Simulation summary

- TaC (Fm-3m), gold hopping between interstitial positions: r2SCAN q_Bader(Au) at the transition state -0.31 e, magnetic moment of Au at the transition state 0.0 μ_B, transition-state relaxation volume 29.4 Å^3, nearest gold-carbon distance at the transition state 1.97 Å, nearest gold-tantalum distance at the transition state 2.32 Å